Computed values

formula	space group	theory	E_form [eV per atom]
NaSn2I5	I4/mcm	r²SCAN+rVV10	-0.70